First-principles data

MACE-MPA-0 (machine-learned potential) run on SnMg2SiO6 (space group R3) finished: polycrystalline shear modulus in the Voigt-Reuss-Hill approximation = 84.72 GPa, modulus of elasticity (Hill average) = 214.9 GPa, C11 = 323.0 GPa, C12 = 125.0 GPa, C13 = 66.64 GPa, C33 = 253.8 GPa
PBE0@PBE run on SnZn2SiO6 (space group R3) finished: theoretical Eg (direct) = 5.081 eV